DFT results

GaCo6Ta (space group P4/mmm) was studied in PBEsol+DMFT, where its largest screened d-shell local moment in the paramagnetic phase equals 0.875 μ_B, its largest unscreened (instantaneous) d-shell local moment equals 1.592 μ_B and its quasiparticle mass enhancement factor m*/mb equals 1.994.

AuNiAg2 (space group Cmmm) was studied in PBEsol+DMFT, where its largest screened d-shell local moment in the paramagnetic phase equals 0.487 μ_B, its largest unscreened (instantaneous) d-shell local moment equals 1.012 μ_B and its quasiparticle mass enhancement factor m*/mb equals 2.388.

L12 SnPd3 (space group Pm-3m) was studied in PBEsol+DMFT, where its largest screened d-shell local moment in the paramagnetic phase equals 0.000 μ_B and its largest unscreened (instantaneous) d-shell local moment equals 0.674 μ_B.

A sheet of CoSe (space group R-3m) (4 layers) was studied in PBEsol+DMFT, where its largest screened d-shell local moment in the paramagnetic phase equals 0.348 μ_B, its largest unscreened (instantaneous) d-shell local moment equals 1.529 μ_B and its quasiparticle mass enhancement factor m*/mb equals 1.615.

Within PBEsol+DMFT, AlNi6Mo (space group P4/mmm) is found to have a largest screened d-shell local moment in the paramagnetic phase of 0.265 μ_B and a largest unscreened (instantaneous) d-shell local moment of 1.789 μ_B.

Within PBEsol+DMFT, Ni substituting for Rh in ScRh2CoB (space group P4/mmm) (1 in 12) is found to have a largest screened d-shell local moment in the paramagnetic phase of 0.661 μ_B and a largest unscreened (instantaneous) d-shell local moment of 1.486 μ_B.

Within PBEsol+DMFT, Mn2Au3Al (space group P4mm) is found to have a largest screened d-shell local moment in the paramagnetic phase of 3.857 μ_B and a largest unscreened (instantaneous) d-shell local moment of 3.941 μ_B.

Within PBEsol+DMFT, the (10-10) surface of KCoCl3 (space group P63/mmc) (5.9 Å film) is found to have a largest screened d-shell local moment in the paramagnetic phase of 2.888 μ_B and a largest unscreened (instantaneous) d-shell local moment of 2.909 μ_B.

Within PBEsol+DMFT, V2Cu2MgO8 (space group C2/m) (remark: not the ground state) is found to have a largest screened d-shell local moment in the paramagnetic phase of 0.779 μ_B and a largest unscreened (instantaneous) d-shell local moment of 1.438 μ_B.

A C_i^× center in CoFe3Si4 (space group R3) (32-atom cell) was studied in PBEsol+DMFT, where its largest screened d-shell local moment in the paramagnetic phase equals 0.436 μ_B and its largest unscreened (instantaneous) d-shell local moment equals 1.647 μ_B.

CoCuAgAl2 (space group Cmcm) was studied in PBEsol+DMFT, where its largest screened d-shell local moment in the paramagnetic phase equals 1.573 μ_B, its largest unscreened (instantaneous) d-shell local moment equals 1.828 μ_B and its quasiparticle mass enhancement factor m*/mb equals 6.578.

Within PBEsol+DMFT, a Ni_Cd center in chalcopyrite CdSiAs2 (space group I-42d) (1 in 8) is found to have a largest screened d-shell local moment in the paramagnetic phase of 0.558 μ_B and a largest unscreened (instantaneous) d-shell local moment of 1.036 μ_B.

A Mn_Ag center in AgSrO2 (space group P4/mmm) (1 in 8) was studied in PBEsol+DMFT, where its largest screened d-shell local moment in the paramagnetic phase equals 3.947 μ_B and its largest unscreened (instantaneous) d-shell local moment equals 4.046 μ_B.

Within PBEsol+DMFT, PdPtS4 (space group Fdd2) is found to have a largest screened d-shell local moment in the paramagnetic phase of 0.128 μ_B, a largest unscreened (instantaneous) d-shell local moment of 0.867 μ_B and a quasiparticle mass enhancement factor m*/mb of 1.104.

CoPt5 (space group P-62m) was studied in PBEsol+DMFT, where its largest screened d-shell local moment in the paramagnetic phase equals 1.716 μ_B and its largest unscreened (instantaneous) d-shell local moment equals 1.968 μ_B.

Within PBEsol+DMFT, Ru3Mn3V2 (space group R3m) is found to have a largest screened d-shell local moment in the paramagnetic phase of 3.488 μ_B and a largest unscreened (instantaneous) d-shell local moment of 3.676 μ_B.

Ga4Co4RhIr3Hf4 (space group P-43m) was studied in PBEsol+DMFT, where its largest screened d-shell local moment in the paramagnetic phase equals 0.710 μ_B, its largest unscreened (instantaneous) d-shell local moment equals 1.509 μ_B and its quasiparticle mass enhancement factor m*/mb equals 2.067.

A neutral Sc vacancy in ScMnPt2 (space group P4/mmm) (32-atom cell) was studied in PBEsol+DMFT, where its largest screened d-shell local moment in the paramagnetic phase equals 3.901 μ_B and its largest unscreened (instantaneous) d-shell local moment equals 4.001 μ_B.

the (010) Ni2V4P3 surface (space group Amm2) (5.2 Å film) was studied in PBEsol+DMFT, where its largest screened d-shell local moment in the paramagnetic phase equals 1.035 μ_B, its largest unscreened (instantaneous) d-shell local moment equals 2.175 μ_B and its quasiparticle mass enhancement factor m*/mb equals 1.837.

Within PBEsol+DMFT, a Ru_Re center in ReSTe (space group I-4m2) (1 in 8) is found to have a largest screened d-shell local moment in the paramagnetic phase of 0.155 μ_B and a largest unscreened (instantaneous) d-shell local moment of 1.445 μ_B.

Within PBEsol+DMFT, Mo4W3Ta2 (space group P-3m1) is found to have a largest screened d-shell local moment in the paramagnetic phase of 0.042 μ_B and a largest unscreened (instantaneous) d-shell local moment of 1.715 μ_B.

An Al_Ga center in Ga3MnBa (space group P4/mmm) (1 in 18) was studied in PBEsol+DMFT, where its largest screened d-shell local moment in the paramagnetic phase equals 0.750 μ_B and its largest unscreened (instantaneous) d-shell local moment equals 2.221 μ_B.

Within PBEsol+DMFT, a Ti_Mg center in MgGeAs2 (space group I-42d) (1 in 8) is found to have a largest screened d-shell local moment in the paramagnetic phase of 1.846 μ_B and a largest unscreened (instantaneous) d-shell local moment of 2.157 μ_B.

Within PBEsol+DMFT, a neutral Co vacancy in Y2Co2Ga (space group P4/mbm) (30-atom cell) is found to have a largest screened d-shell local moment in the paramagnetic phase of 0.386 μ_B and a largest unscreened (instantaneous) d-shell local moment of 1.474 μ_B.

Ni3Co2Fe3 (space group P4mm) was studied in PBEsol+DMFT, where its largest screened d-shell local moment in the paramagnetic phase equals 2.115 μ_B and its largest unscreened (instantaneous) d-shell local moment equals 2.541 μ_B.

the (100) Ru2ScP2 surface (space group I4/mmm) (4.0 Å film) was studied in PBEsol+DMFT, where its largest screened d-shell local moment in the paramagnetic phase equals 0.121 μ_B, its largest unscreened (instantaneous) d-shell local moment equals 1.452 μ_B and its quasiparticle mass enhancement factor m*/mb equals 1.106.

Hg substituting for Cu in LuCu2O4 (space group I41/a) (1 in 8) was studied in PBEsol+DMFT (remark: doubtful: the cells may differ in a second way, such as a distortion that only some of them made, so their differences needn't come from the stated change), where its largest screened d-shell local moment in the paramagnetic phase equals 0.453 μ_B.

A Pd_Si^× center (next to 1 Ir, 4 Ni and 4 Pd) in Ni2PdIrSi2 (space group P4mm) (24-atom cell) was studied in PBEsol+DMFT, where its largest screened d-shell local moment in the paramagnetic phase equals 0.135 μ_B and its largest unscreened (instantaneous) d-shell local moment equals 0.986 μ_B.

A (10-10) film of GaIrV (about 12 Å thick (on the ordered crystal's own axes)) was studied in PBEsol+DMFT, where its largest screened d-shell local moment in the paramagnetic phase equals 0.820 μ_B, its largest unscreened (instantaneous) d-shell local moment equals 2.087 μ_B and its quasiparticle mass enhancement factor m*/mb equals 1.430.

Within PBEsol+DMFT, a Va_S^× center (site 3 of 6) in VMoS3Se (space group P3m1) (36-atom cell) is found to have a largest screened d-shell local moment in the paramagnetic phase of 0.597 μ_B and a largest unscreened (instantaneous) d-shell local moment of 1.868 μ_B.

MnCaSb2 (space group P4/nmm) was studied in PBEsol+DMFT (remark: not the ground state), where its largest screened d-shell local moment in the paramagnetic phase equals 3.340 μ_B and its largest unscreened (instantaneous) d-shell local moment equals 3.514 μ_B.

The (100) surface of Co4Cu (space group I4/m) (8.2 Å film) was studied in PBEsol+DMFT, where its largest screened d-shell local moment in the paramagnetic phase equals 1.615 μ_B, its largest unscreened (instantaneous) d-shell local moment equals 1.879 μ_B and its quasiparticle mass enhancement factor m*/mb equals 3.615.